First-principles data

With SevenNet-0 (machine-learned potential), we obtain for RbK2ReO4 [I-4] (-1.6% biaxial strain in the (001) plane) a min. optical phonon freq. at Γ (imag. as negative) of 53.40 cm^-1.
Calculations on orthorhombic calcium metagermanate perovskite (-0.5% uniaxial strain along [001]) with PBEsol yield a min. optical phonon freq. at Γ (imag. as negative) of 142.6 cm^-1, a mean clamped-ion dielectric constant of 4.548 and an orientationally averaged refractive index in the long-wavelength limit of 2.132.
Calculations on NiAs-type niobium monosulfide (-1.5% biaxial strain in the (10-10) plane) with MACE-MPA-0 (machine-learned potential) yield a min. optical phonon freq. at Γ (imag. as negative) of 137.6 cm^-1.
Calculations on NaCuHgSnSe4 [I-4] with SevenNet-0 (machine-learned potential) yield a min. optical phonon freq. at Γ (imag. as negative) of 25.37 cm^-1.
Calculations on InS [R-3m] (+3% shear strain between [11-20] and [0001]) with SevenNet-0+D3(BJ) (machine-learned potential) yield a min. optical phonon freq. at Γ (imag. as negative) of 35.26 cm^-1.
With HSE06, we obtain for BaAl2PbO6 [R-3] a min. optical phonon freq. at Γ (imag. as negative) of 69.68 cm^-1.
Calculations on β-tin with HSE06 yield a min. optical phonon freq. at Γ (imag. as negative) of 47.12 cm^-1.
Calculations on Ta5Pt [C2/m] with PBEsol yield a min. optical phonon freq. at Γ (imag. as negative) of 103.2 cm^-1.
With PBEsol, we obtain for Cd2P2O7 [C2/m] (on the lattice of Co2P2O7) a min. optical phonon freq. at Γ (imag. as negative) of -75.41 cm^-1.
Calculations on RbCaH3 (rubidium calcium hydride) [Pm-3m] with PBEsol yield a min. optical phonon freq. at Γ (imag. as negative) of 103.4 cm^-1.
With r2SCAN+D3(BJ), we obtain for Li2Mg2TlGaO6 [C2] a min. optical phonon freq. at Γ (imag. as negative) of 131.0 cm^-1, a mean clamped-ion dielectric constant of 3.985 and an orientationally averaged refractive index in the long-wavelength limit of 1.996.
Calculations on YAsO2F2 [P-4m2] with SevenNet-0 (machine-learned potential) yield a min. optical phonon freq. at Γ (imag. as negative) of -339.9 cm^-1.
Calculations on Zn3SSeTe [Cm] (+3.38% shear strain between [001] and [010]) with r2SCAN yield a min. optical phonon freq. at Γ (imag. as negative) of 63.23 cm^-1, a mean clamped-ion dielectric constant of 6.647 and an orientationally averaged refractive index in the long-wavelength limit of 2.578.
With r2SCAN+D4, we obtain for Li6PO5Br [F-43m] (on the lattice of Li6PO5Cl) a min. optical phonon freq. at Γ (imag. as negative) of 76.79 cm^-1, a mean clamped-ion dielectric constant of 2.760, an orientationally averaged refractive index in the long-wavelength limit of 1.661 and a double refraction (ne − no) of 0.000.
With PET-OMat-S (machine-learned potential), we obtain for SrCdBiF [P4/nmm] (-2% uniaxial strain along [110]) a min. optical phonon freq. at Γ (imag. as negative) of 42.00 cm^-1.
With r2SCAN, we obtain for Ag2GeTe2S [Cmc2_1] (at 3 GPa) a min. optical phonon freq. at Γ (imag. as negative) of 18.19 cm^-1.